First-principles data

## LiYCu2P2 (space group P-3m1)
HSE06 results
theoretical band gap: 0.00 eV

## FeZrCl6 (space group C2/c)
HSE06 results
magnitude of the largest Fe magnetic moment within atomic spheres: 3.61 μB